First-principles data

Task: estimate the PBEsol on rescaled r²SCAN geometries result for (111) cleavage with In replacing Si atoms at the fracture plane in CoSi2 (space group Fm-3m) (fluorite lattice, In sheet at 2.05 per nm² = 1 per 4 2D primitive cells, neutral cell, interplanar spacing at the cut 1.53 Å, Si termination on both cleaved faces) (remark: not checked against measurements).
Answer: rigid ΔW_sep per In atom (doped minus pure crystal) -0.99 eV, ideal cleavage strength (rigid separation, estimated at the opening where the r2SCAN stress peaks) 25.5 GPa and relative change in cohesive strength vs. the pure crystal (estimated at the r2SCAN peak-stress separation) -12.5 %

Task: estimate the PBEsol ΔSCF on r²SCAN+rVV10 geometries result for an I atom (bonded to Ti, and to Ir of the surface) of intact adsorbed TiI4 on pristine iridium (111) substrate (surface coverage 0.98 nm⁻²) (remark: not checked against measurements; partly dissociated, with a bond stretched by over 18%; at best metastable, as a reacted form is lower).
Answer: core-level I 3d5/2 binding-energy shift (relative to I bonded to Ti in gaseous titanium tetraiodide, after adding the adsorbate-free surface's work function) -1.02 eV